Ti3CoAl3Si2 in #189 by DFT (r2SCAN) -> average QTAIM atomic volume of Ti 10.9 Å3, average QTAIM atomic volume of Co 25.4 Å3, average QTAIM atomic volume of Al 7.5 Å3, average QTAIM atomic volume of Si 25.2 Å3
Pd8In2Bi in #123 by DFT (r2SCAN) -> average QTAIM atomic volume of Pd 17.3 Å3, average QTAIM atomic volume of In 14.6 Å3, average QTAIM atomic volume of Bi 21.8 Å3
Ba3Pd4In2 in #12 by DFT (r2SCAN) -> average QTAIM atomic volume of Ba 27.3 Å3, average QTAIM atomic volume of Pd 28.1 Å3, average QTAIM atomic volume of In 25.2 Å3
Ce2TaNbN6 in #14 by DFT (r2SCAN) -> average QTAIM atomic volume of Ce 16.0 Å3, average QTAIM atomic volume of Ta 9.5 Å3, average QTAIM atomic volume of Nb 9.5 Å3, average QTAIM atomic volume of N 12.6 Å3
Ra4ZrRu3O12 in #166 by DFT (r2SCAN) -> average QTAIM atomic volume of Ra 24.9 Å3, average QTAIM atomic volume of Zr 10.0 Å3, average QTAIM atomic volume of Ru 10.5 Å3, average QTAIM atomic volume of O 12.6 Å3
ScHfNi4Ga2 in #187 by DFT (r2SCAN) -> average QTAIM atomic volume of Sc 10.5 Å3, average QTAIM atomic volume of Hf 13.5 Å3, average QTAIM atomic volume of Ni 15.0 Å3, average QTAIM atomic volume of Ga 14.9 Å3
Rb4AuI2Br in #10 by r2SCAN+rVV10 -> average QTAIM atomic volume of Rb 30.1 Å3, average QTAIM atomic volume of Au 54.1 Å3, average QTAIM atomic volume of I 62.8 Å3, average QTAIM atomic volume of Br 50.2 Å3
Tm2MoO6 in #15 by DFT (r2SCAN) -> average QTAIM atomic volume of Tm 12.0 Å3, average QTAIM atomic volume of Mo 9.2 Å3, average QTAIM atomic volume of O 12.7 Å3
Ti8Cu3Zn in #123 by DFT (r2SCAN) -> average QTAIM atomic volume of Ti 13.3 Å3, average QTAIM atomic volume of Cu 18.2 Å3, average QTAIM atomic volume of Zn 19.2 Å3
Mn2NiCuN in #123 by DFT (r2SCAN) -> average QTAIM atomic volume of Mn 10.8 Å3, average QTAIM atomic volume of Ni 11.7 Å3, average QTAIM atomic volume of Cu 15.0 Å3, average QTAIM atomic volume of N 8.7 Å3
ErCoSi2 in Cmcm by DFT (r2SCAN) -> average QTAIM atomic volume of Er 14.9 Å3, average QTAIM atomic volume of Co 14.7 Å3, average QTAIM atomic volume of Si 16.6 Å3
Na2ZnRh2O6 in #12 by DFT (r2SCAN) -> average QTAIM atomic volume of Na 8.1 Å3, average QTAIM atomic volume of Zn 8.9 Å3, average QTAIM atomic volume of Rh 11.4 Å3, average QTAIM atomic volume of O 13.5 Å3
NiPt5Te12 in #12 by r2SCAN+rVV10 -> average QTAIM atomic volume of Ni 12.6 Å3, average QTAIM atomic volume of Pt 20.6 Å3, average QTAIM atomic volume of Te 29.1 Å3
Ag2Au8Bi in #12 by DFT (r2SCAN) -> average QTAIM atomic volume of Ag 17.1 Å3, average QTAIM atomic volume of Au 19.6 Å3, average QTAIM atomic volume of Bi 22.6 Å3
RuO3 in P6322 by DFT (r2SCAN) -> average QTAIM atomic volume of Ru 9.1 Å3, average QTAIM atomic volume of O 10.9 Å3
V3Sn in #223 by DFT (r2SCAN) -> average QTAIM atomic volume of V 13.4 Å3, average QTAIM atomic volume of Sn 23.4 Å3
Cs2AgSbI6 double perovskite by r2SCAN+rVV10 -> average QTAIM atomic volume of Cs 42.8 Å3, average QTAIM atomic volume of Ag 19.8 Å3, average QTAIM atomic volume of Sb 22.7 Å3, average QTAIM atomic volume of I 48.9 Å3
Sr2Pt3AuZn4 in #115 by DFT (r2SCAN) -> average QTAIM atomic volume of Sr 18.2 Å3, average QTAIM atomic volume of Pt 27.0 Å3, average QTAIM atomic volume of Au 23.9 Å3, average QTAIM atomic volume of Zn 14.4 Å3
Cd2ScPaO6 in #146 by DFT (r2SCAN) -> average QTAIM atomic volume of Cd 15.1 Å3, average QTAIM atomic volume of Sc 8.5 Å3, average QTAIM atomic volume of Pa 15.5 Å3, average QTAIM atomic volume of O 13.6 Å3
Y2HfPt3Si4 in #115 by DFT (r2SCAN) -> average QTAIM atomic volume of Y 15.3 Å3, average QTAIM atomic volume of Hf 14.3 Å3, average QTAIM atomic volume of Pt 25.6 Å3, average QTAIM atomic volume of Si 14.7 Å3
C18H30Ag6N4O18S2 in P-1 by r2SCAN+rVV10 -> average QTAIM atomic volume of Ag 20.8 Å3, average QTAIM atomic volume of C 8.3 Å3, average QTAIM atomic volume of O 16.0 Å3, average QTAIM atomic volume of N 12.0 Å3, average QTAIM atomic volume of H 4.0 Å3, average QTAIM atomic volume of S 5.1 Å3
Sr2CeNpAs4 in #10 by r2SCAN+rVV10 -> average QTAIM atomic volume of Sr 19.8 Å3, average QTAIM atomic volume of Ce 20.7 Å3, average QTAIM atomic volume of Np 21.8 Å3, average QTAIM atomic volume of As 35.6 Å3
CsIn3 in I-4m2 by DFT (r2SCAN) -> average QTAIM atomic volume of Cs 40.8 Å3, average QTAIM atomic volume of In 34.1 Å3
Zr2TiNi2Pd2As4 in Pm by DFT (r2SCAN) -> average QTAIM atomic volume of Zr 13.6 Å3, average QTAIM atomic volume of Ti 10.4 Å3, average QTAIM atomic volume of Ni 13.0 Å3, average QTAIM atomic volume of Pd 18.6 Å3, average QTAIM atomic volume of As 20.7 Å3
Sc4Ni3Au in R-3m by DFT (r2SCAN) -> average QTAIM atomic volume of Sc 10.9 Å3, average QTAIM atomic volume of Ni 20.7 Å3, average QTAIM atomic volume of Au 27.3 Å3
K8AuI3Br4 in R-3m by r2SCAN+rVV10 -> average QTAIM atomic volume of K 22.3 Å3, average QTAIM atomic volume of Au 54.0 Å3, average QTAIM atomic volume of I 59.5 Å3, average QTAIM atomic volume of Br 49.1 Å3
Y2MoRu3 in #166 by DFT (r2SCAN) -> average QTAIM atomic volume of Y 14.5 Å3, average QTAIM atomic volume of Mo 17.3 Å3, average QTAIM atomic volume of Ru 20.9 Å3
V3PdPt4 in Pmmm by DFT (r2SCAN) -> average QTAIM atomic volume of V 9.7 Å3, average QTAIM atomic volume of Pd 14.7 Å3, average QTAIM atomic volume of Pt 18.1 Å3
WNi2Cu in P4/mmm by DFT (r2SCAN) -> average QTAIM atomic volume of W 13.9 Å3, average QTAIM atomic volume of Ni 11.4 Å3, average QTAIM atomic volume of Cu 11.2 Å3
ilmenite CdTiO3 in R-3 by DFT (r2SCAN) -> average QTAIM atomic volume of Cd 14.0 Å3, average QTAIM atomic volume of Ti 7.0 Å3, average QTAIM atomic volume of O 12.7 Å3
La3EuO4Cl4 in #25 by DFT (r2SCAN) -> average QTAIM atomic volume of La 18.9 Å3, average QTAIM atomic volume of Eu 16.3 Å3, average QTAIM atomic volume of O 12.7 Å3, average QTAIM atomic volume of Cl 26.6 Å3
AcBiSnO6 in P-31c by DFT (r2SCAN) -> average QTAIM atomic volume of Bi 12.6 Å3, average QTAIM atomic volume of Ac 23.1 Å3, average QTAIM atomic volume of Sn 10.0 Å3, average QTAIM atomic volume of O 15.9 Å3